At the r2SCAN+rVV10 level, one Al atom on free-standing pristine monolayer 1H-MoS$_{2}$, at 6% biaxial tension (adatom at its adsorption site, supercell with 81 sheet atoms) (remark: the spin state depends on the k-mesh) shows an ε$_{HOMO}$ relative to E$_{vac}$ on the atom's side of -5.27 eV and an energy of the lowest unoccupied state referenced to the atom-side vacuum level of -5.11 eV.

At the r2SCAN-D4//ωB97X-D3(BJ) level, the gas-phase dissociative ionization e⁻ + PdH(acac) → Pd(acac)⁺ + H + 2 e⁻ (acac: acetylacetonato) (remark: not checked against measurements) shows a thermochemical reaction threshold ΔE(0 K) of 9.62 eV.

At the HSE06 on r2SCAN geometries level, an O atom (neighbours Ga at 1.93 Å (which has 4 O), Zn at 1.98 Å (4 O), Zn at 2.12 Å (5 O), Ga at 2.18 Å (5 O); H at 2.29 Å; 2.29 Å from the defect) at interstitial H (charge 0; as H on metal; nearest metals Zn at 1.7 Å, Ga at 1.9 Å, Ga at 2.7 Å, Zn at 2.9 Å and Ga at 2.9 Å) in amorphous oxide of Ga and Zn in the atomic ratio 1:2 (remark: a learned potential made the glass; the structure isn't a minimum in HSE06; this form is never the stable one in HSE06) shows a s-orbital spin population in the atom's PAW sphere of 0.007 electrons and a p-orbital spin population in the atom's PAW sphere of 0.189 electrons.

At the DFT-r2SCAN level, a tantalum atom occupying a titanium lattice site (Ta$_\text{Ti}$) in Ti$_{2}$N (dititanium nitride) (P4$_{2}$/mnm) (remark: not checked against measurements) shows a solution energy of Ta relative to bulk Ta and bulk Ti of 0.70 eV.

At the transition-state theory on PBEsol with r2SCAN+rVV10's prefactor level, a single Pt adatom at a close-packed step of Cu(100) (remark: the same calculation in r2SCAN+rVV10 missed its lab check on barriers; the prefactor is assumed, and may be tenfold off) shows a k$_{ex}$,down per path (T = 25 °C) of 260 s⁻¹, a k$_{ex}$,down per path (T = 100 °C) of 27000 s⁻¹, a k$_{ex}$,down per path (T = 250 °C) of 5.1e+06 s⁻¹ and a k$_{ex}$,down per path (T = 400 °C) of 9.5e+07 s⁻¹.

At the HSE06 on r2SCAN geometries level, a Ga atom (bonded to 4 O at 1.83 to 1.87 Å) (the highest in coupling of 3 such) in amorphous Ga$_{2}$O$_{3}$ (melt-quench model no. 1, without defects) (remark: such values missed their lab check; a learned potential made the glass) shows a ⁷¹Ga quadrupole coupling constant (C_Q) of -13.4 MHz.

At the DFT-r2SCAN level, BaCuP (P6$_{3}$/mmc) (r2SCAN-relaxed structure) shows an average Fermi velocity of 4.23 ×10⁵ m/s.

At the r2SCAN on r2SCAN+rVV10 geometries level, an F atom (bonded to C; F-C 1.34 Å; one of 2 alike) of intact adsorbed hexafluorobutadiene on pristine CoSi$_{2}$(111) terminated by a complete Si–Co–Si triple layer (surface coverage 0.91 nm⁻²) (remark: at best metastable, as a reacted form is lower) shows a ground-state q$_{Bader}$(F) of -0.65 e, a QTAIM charge of F in the presence of the core hole, including the hole's charge of 0.04 e and a screening electrons gained by the adsorbate with the core hole (Bader count, which overstates charge transfer) of 0.49.

At the PBEsol on r2SCAN+rVV10 geometries level, a ferroelectric Pca2_1 Hf$_{0.5}$Zr$_{0.5}$O$_{2}$(001) film sandwiched between Ti-terminated TiN(111) electrodes under short-circuit conditions (8 cation planes thick, ordered alloy, rock-salt TiN strained to fit the film, abrupt single-domain model, polarization counted from cubic fluorite, with 1/2 O added for each outermost cation at its top interface) (remark: not checked against measurements; such voltages were far off in lab checks, mostly with the wrong sign) shows a built-in voltage V$_{bi}$ (top minus bottom electron barrier, D = 0) of -0.13 V.

At the r2SCAN+rVV10//rev-vdW-DF2 level, the formation of C$_{2}$H$_{6}$* and Zn* from Zn(C$_{2}$H$_{5}$)* and H* on Rh(111) (remark: the same calculation in rev-vdW-DF2 missed its lab check; a lower path, on which other bonds change too, may exist; the slab's lower magnetic state isn't used) shows an activation energy E$_{a}$ (reference: reactants adsorbed separately) of 1.20 eV.

At the B3LYP-D4/C-PCM level, the intermediate in the aqueous cleavage of the Si-C bond of Si(OH)3-CH2SiH3 (a cluster model of SiC or SiCO) by OH⁻ with N(CH3)4⁺ (3 further explicit waters, etchant at 1 mol/L, its parts already together, associative path; at this point: adduct) shows a Si(central)–C(leaving) bond length of 1.895 Å.

At the ωB97M-V//ωB97X-D3(BJ) level, the gas-phase dissociative ionization e⁻ + nHexNH2 → CH3CH2CH2CH2CH2CH2NH + H⁺ + 2 e⁻ (parent molecule: hexylamine) shows a thermochemical reaction threshold ΔE(0 K) of 17.66 eV.

At the r2SCAN+rVV10 level, an F atom (bonded to Al of the surface) of reacted HF (split into F (on Al) and H (on O)) on OH-terminated amorphous Al$_{2}$O$_{3}$ (7.2 OH nm⁻²) (surface coverage 0.90 nm⁻²) (remark: one small patch, and a learned potential made the glass; the surface is metastable, as it has a lower form; other products may be lower) shows an adsorbate–substrate bond distance d(F–Al) of 1.71 Å and a height along the surface normal, measured from the adsorbate-free slab's topmost heavy atom of 0.6 Å.

At the r2SCAN on HSE06 geometries level, Co on In's site in bixbyite In2O3 (Ia-3) (charge 0, spin 2, on the In site with 6 O at a mean 2.18 Å, about S6 symmetry, nucleus: Co with 6 O at 2.06 to 2.08 Å, part of the defect and with the most spin) (remark: transition-metal guests' couplings missed their lab check; the orbital term is left out, and may be large; in a test radical the isotropic part was over 25% off the all-electron value) shows an isotropic hyperfine coupling constant of ⁵⁹Co of -146 MHz and a ⁵⁹Co dipolar hyperfine term A$_{dip}$ (A$_{∥}$ = A$_{iso}$ + 2A_dip) of -38.7 MHz.

At the PBEsol + Landauer transport level, the asymmetric 61.9° grain boundary (1 -5 5)/(-7 -1 1) (Σ17) in bcc Mo (remark: the same calculation in r2SCAN missed its lab check; a form of nearly equal energy has another resistance; may not be converged) shows a RA of 0.898 fΩ m², an electron reflection coefficient R (mean), (1 $\bar{5}$ 5) side incidence of 51.6 %, an electron reflection coefficient R (mean), ($\bar{7}$ $\bar{1}$ 1) side incidence of 54.0 % and a Landauer conductance per unit area of 0.5874 ×10¹⁵ S/m².

At the HSE06 on r2SCAN geometries level, an O atom (bonded to 1 In, 1 Ga and 1 Zn; to 2 In, 1 Ga and 1 Zn without the defect; 2.99 Å from the defect) at interstitial H (charge -1; as a hydroxyl; nearest metals Zn at 2.4 Å, Zn at 2.5 Å, Zn at 2.6 Å, In at 3.3 Å and Ga at 3.4 Å) in amorphous InGaZnO4 of low density (5.53 g/cm³) (remark: such values missed their lab check; a learned potential made the glass; it may ionize in a larger cell; metals trap two of the electrons, and in HSE06 such forms are almost never as stable as charge +1; includes a lasting rearrangement of the glass) shows an oxygen-17 quadrupolar coupling C_Q of 2.63 MHz.